First-principles data

r²SCAN run on RhSi in Pnma, interstitial nitrogen atom (N(i)), most stable site, N next to 3 Si and 1 Rh finished: shortest nitrogen-silicon distance = 1.72 Å, shortest nitrogen-rhodium distance = 2.01 Å, N offset from the nearest ideal Si position = 1.23 Å